First-principles data

r²SCAN+U run on FeF3 [P42/mnm] finished: net moment = 0.00 μB/atom
r²SCAN run on EuSrCl2F2 [P4mm, #99] (remark: the magnetic order is undecided) finished: net moment = 1.17 μB/atom
r²SCAN run on L12 AlPt3 finished: net moment = 0.00 μB/atom
r²SCAN run on Mo3SiO8 [P3m1, #156] finished: net moment = 0.00 μB/atom